DFT results

We ran HSEsol on neutral In(Ga) in GaIn₃P₂Sb₂ (space group R3m, rhombohedral) (32-atom supercell) and found that its electronic DOS in a window of about ±0.4 eV centered on the Fermi energy is 0.027 states/eV per atom.

When neutral Ni(Ti) in NiCo₂TiSi₂ (space group Pmn2₁, orthorhombic) (supercell size: 24 atoms, reference: pure elements) is calculated with r2SCAN meta-GGA, the formation energy is 1.27 eV.

When the (10-10) surface of Mg4Pd2Ag3 (space group P-3m1) (7.8 Å film) is calculated with AM05 (remark: doubtful), the electronic DOS in a window of about ±0.2 eV centered on the Fermi energy is 0.346 states/eV per atom.

When the (10-10) surface of Zn3S2Se (space group P31m) (17.3 Å film) is calculated with HSE06 hybrid DFT, the average nearest-neighbor distance ⟨dNN⟩ is 2.342 Å, the distance between the top and bottom atomic planes of the slab is 16.10 Å and the minimum distance between any two atoms is 2.258 Å.

We ran GGA-PBEsol on Co₅Ti (space group Cmmm, orthorhombic) and found that its lowest Γ-point phonon frequency excluding acoustic modes (imaginary reported as negative) is 156.3 cm-1.

We ran r2SCAN meta-GGA on AlCo₂Si₂ (space group P3̄m1, trigonal) and found that its a is 3.893 Å, its cell length c is 4.583 Å, its theoretical density is 5.548 g/cm3, its average nearest-neighbor distance ⟨dNN⟩ is 2.271 Å and its minimum distance between any two atoms is 2.246 Å.

We ran DFT-LDA on Pt(Cu) in Al₆CuAg (space group Fm3̄m, cubic) (sublattice concentration 1/4) (remark: doubtful) and found that its electronic DOS in a window of about ±0.4 eV centered on the Fermi energy is 0.378 states/eV per atom.

When Pt(Cu) in ZnCu₂AgSc₄ (space group R3̄m, rhombohedral) (sublattice concentration 1/8) is calculated with BEEF-vdW (remark: doubtful: it includes the strain energy of another functional's geometry), the ΔE_sub is -2.09 eV.